{"formula": "Zr2TiSnS5Se3", "case": "sheet", "xc": "HSE06", "computed energy band gap [eV]": 0.64}
{"formula": "monoclinic Al3InGa2Te4S4", "sg": "Pm", "xc": "r2SCAN", "computed energy band gap [eV]": 0.00}
{"formula": "(11-20)-oriented trigonal GaAlPAs surface", "sg": "P3m1", "case": "5.9 Å film", "xc": "HSE06@PBE", "computed energy band gap [eV]": 1.71}
{"formula": "Pd2Ni3", "sg": "I4/mmm", "case": "(110) surface, 3.8 Å film", "xc": "PBE", "computed energy band gap [eV]": 0.00}